DFT results

Calculations on AlNbO$_{3}$ in Pmn2$_{1}$ with DFT-r2SCAN yield an orientationally averaged coefficient of linear thermal expansion α$_{L}$ at 300 K from fully quasiharmonic r²SCAN calculations of 2.0 ×10⁻⁶ K⁻¹ and an absolute ratio of negative- to positive-Grüneisen mode contributions to thermal expansion at 300 K, calculated with r²SCAN of 43 %.

With DFT-r2SCAN, we obtain for AlB2-type uranium diboride an orientationally averaged coefficient of linear thermal expansion α$_{L}$ at 300 K from fully quasiharmonic r²SCAN calculations of 5.3 ×10⁻⁶ K⁻¹ and an absolute ratio of negative- to positive-Grüneisen mode contributions to thermal expansion at 300 K, calculated with r²SCAN of 0.00 %.